| Formula | System | Method | Remark | Result |
|---|---|---|---|---|
| OH-terminated amorphous SiO2 (4.1 OH nm⁻²) | reaction O-H* + Ru(chd)(CO)3 → O-Ru(CO)3(chd·H)* (Ru(chd)(CO)3 = tricarbonyl(1,3-cyclohexadiene)ruthenium) at a full inhibitor layer of bis(dimethylamino)dimethylsilane (bound by SiMe2(NMe2)2 + H* → SiC4H12N* + C2H7N; 2.1 per nm²), 1.45 nm² supercell, gas pressure 10 Pa | transition-state theory on HSE06-D3(BJ)//r2SCAN+rVV10 | not checked against measurements; from a constrained structure, not a true saddle; one patch of a glass that a learned potential made; the slab has a lower form; with estimated vibrations | log10 of the rate constant of the reaction from the adsorbed state in s⁻¹ (250 °C) -33.4 |
| bare Ru(0001) | reaction HfI4 → HfI3* + I* at a full inhibitor layer of trimethoxy(propyl)silane (bound by Si(nPr)(OMe)3 → SiC6H15O3* + ½ H2; 1.9 per nm²), 1.57 nm² cell, gas at 10 Pa | transition-state theory on optB88-vdW//r2SCAN+rVV10 | not checked against measurements; from a constrained structure, not a true saddle; the inhibitors move aside, over an unknown barrier; the top may be a constrained point on the way into the layer; with estimated vibrations | log10 of the rate constant of the reaction from the adsorbed state in s⁻¹ (250 °C) 11.0; log10 of the reaction probability per collision (250 °C) -0.2 |
| clean W(110) | reaction [C5H4N]* + Hf(MeCp)2Me(OMe) → Me* + [C5H4N]Hf(MeCp)2(OMe)* (Hf(MeCp)2Me(OMe) = methoxo(methyl)bis(methylcyclopentadienyl)hafnium) at a full inhibitor layer of pyridine (bound by pyridine → C5H4N* + ½ H2; 4.7 per nm²), less one molecule per cell,, 1.48 nm² supercell, gas pressure 10 Pa | transition-state theory on rev-vdW-DF2//r2SCAN+rVV10 | not checked against measurements; from a constrained structure, not a true saddle; the top may be a constrained point on the way into the layer; with estimated vibrations | log10 of the rate constant of the reaction from the adsorbed state in s⁻¹ (250 °C) 0.8 |
| native cobalt oxide, modelled as wurtzite CoO(0001) with 5.7 bridging OH/nm² | reaction Ru(tmm)(CO)3 → Ru(tmm)(CO)2* + CO (Ru(tmm)(CO)3 = tricarbonyl(trimethylenemethane)ruthenium) at a full inhibitor layer of acetic acid (bound by AcOH + OH* → C2H3O2* + H2O; 5.7 per nm²), 1.40 nm² supercell, gas pressure 10 Pa | transition-state theory on HSE06-D3(BJ)//r2SCAN+rVV10 | not checked against measurements; from a constrained structure, not a true saddle; with estimated vibrations | log10 of the rate constant of the reaction from the adsorbed state in s⁻¹ (250 °C) -49.1 |
| OH-terminated amorphous Al2O3 (7.2 OH nm⁻²) | reaction [CHO2]* + MoO2Cl2 → Cl* + [CHO2]MoO2Cl* at a full inhibitor layer of HCOOH (bound by HCOOH + OH* → CHO2* + H2O; 4.5 per nm²), 1.11 nm² supercell, gas pressure 10 Pa | transition-state theory on optB88-vdW//r2SCAN+rVV10 | not checked against measurements; an unconfirmed saddle; one patch of a glass that a learned potential made; the slab has a lower form; with estimated vibrations | log10 of the rate constant of the reaction from the adsorbed state in s⁻¹ (400 °C) 1.9 |
| β-Si3N4(0001) with 6.0 OH and 6.0 NH per nm² | reaction O-H* + Mo(NtBu)2(NMe2)2 → O-Mo(NtBu)(NHtBu)(NMe2)2* (Mo(NtBu)2(NMe2)2 = bis(tert-butylimido)bis(dimethylamido)molybdenum), 1.50 nm² cell, gas at 10 Pa | transition-state theory on optB88-vdW//r2SCAN+rVV10 | r2SCAN+rVV10 missed its lab check on sticking probabilities; a lower path may exist; the slab has a lower form; with estimated vibrations | log10 of the rate constant of the reaction from the adsorbed state in s⁻¹ (250 °C) 6.4 |
| OH-terminated amorphous HfO2 (6.7 OH nm⁻²) | reaction O-H* + Ru(tmm)(CO)3 → O-Ru(CO)3(tmm·H)* (Ru(tmm)(CO)3 = tricarbonyl(trimethylenemethane)ruthenium) at a full inhibitor layer of acetic acid (bound by AcOH + OH* → C2H3O2* + H2O; 6.7 per nm²), less one molecule per cell,, 1.19 nm² supercell, gas pressure 10 Pa | transition-state theory on HSE06-D3(BJ)//r2SCAN+rVV10 | not checked against measurements; a surface atom is drawn up, over an unknown barrier; an unconfirmed saddle; one patch of a glass that a learned potential made; with estimated vibrations | log10 of the rate constant of the reaction from the adsorbed state in s⁻¹ (250 °C) -4.7 |